tetragonal Rb₃NpF₈ [I4/mmm, tetragonal] by r2SCAN+U → magnetization M 0.17 μB per atom
monoclinic Ca₂GaBiP [P2₁/m, monoclinic] by r2SCAN+rVV10 → absolute value of the nuclear quadrupole coupling constant of bismuth 384 MHz, max. NQR freq. (Bi) 64.0 MHz, phosphorus electric field gradient (V_zz) 5.22 ×10²¹ V/m², electric field gradient asymmetry η at the phosphorus nucleus 0.40
monoclinic C₁₆H₁₀AgClN₂O₄ [Pc, monoclinic] by r2SCAN+rVV10 → E above hull 489 meV per atom, atomization energy per atom 5.06 eV/atom, mass density 2.11 g cm⁻³
monoclinic Rb₂CeCu₃Te₅ [C2/m, monoclinic] by r2SCAN+rVV10 → occupied Cu 3d band center relative to the Fermi level -2.55 eV, Te 5s PDOS per atom integrated over occupied states 1.8, occupied Te 5s band center relative to the Fermi level -11.15 eV, Te 5p PDOS per atom integrated over occupied states 4.6, occupied Te 5p band center relative to the Fermi level -2.66 eV
SrCaSbF2 [I4mm] by r2SCAN meta-GGA → CIELAB lightness 81, CIE a* -13, colour coordinate b* 63, chroma C* 65
trigonal CuZnSb₂ [P3̄m1, trigonal] by r2SCAN meta-GGA → Sb 5p PDOS per atom integrated over occupied states 3.7, occupied Sb 5p band center relative to the Fermi level -3.37 eV
triclinic PrB₂O₄Cl [P1̄, triclinic] by r2SCAN meta-GGA → m_e* at 8° from the (100) plane normal 0.97 m_e, electron m* at 4° relative to [011] 3.5 m_e, electron m* at 17° relative to [011̄] 14 m_e
rhombohedral Ba₃Pt₈Zn [R3m, rhombohedral] by r2SCAN meta-GGA → average volume per atom 20.3 Å3/atom
monoclinic NiPt₃ [C2/m, monoclinic] by r2SCAN meta-GGA → first-neighbor distance r(Ni–Pt) 2.65 Å, nearest-neighbour spacing d(Pt–Pt) 2.70 Å
monoclinic K₂SrZrSe₄ [P2/m, monoclinic] by r2SCAN+rVV10 → average partial charge on potassium by Bader partitioning 0.80 e, average partial charge on strontium by Bader partitioning 1.47 e, average partial charge on zirconium by Bader partitioning 2.10 e, average partial charge on selenium by Bader partitioning -1.29 e
BaMg2PtZn [I4mm] by r2SCAN meta-GGA → C_abs/V of a small sphere in water (400–700 nm) 28 μm²/μm³, C_abs/V of a small sphere in water (700–1350 nm) 4.4 μm²/μm³
tetragonal ScFe₄P₂ [P4₂/mnm, tetragonal] by r2SCAN+SOC → magnetocrystalline anisotropy K 0.74 MJ/m³, magnetocrystalline anisotropy energy 0.10 meV per magnetic atom, μ₀H_a 1.5 T, magnetic hardness parameter κ 0.76, upper limit of the energy product 318 kJ/m³, spin magnetization μ₀M 1.26 T